Simulation summary

With PET-MAD-S 1.6 (machine-learned potential), we obtain for NaLiMo2O6 (R32) (remark: doubtful: the cell and its end members may not have kept one structure) an energy of mixing from NaMoO3 and LiMoO3 in the R-3c structure of 19.55 meV/atom.